In4Sb3Bi (P-43m) | PBEsol+D3 | volume 35 Å³ per atom
Nb2Se3Te (P-6m2) | rVV10 | volume 24 Å³ per atom
RbSbO2 (C2/c) | r2SCAN | volume 21 Å³ per atom
K6O2S (P-31m) | SG4 | volume 31 Å³ per atom